crystal & space group & method & mean distance from La to its 9 nearest neighbours [Å] & mean distance from Lu to its 9 nearest neighbours [Å] \\
\hline
LaLuNb$_2$O$_8$ & No. 8 & r2SCAN meta-GGA & 2.618 & 2.564 \\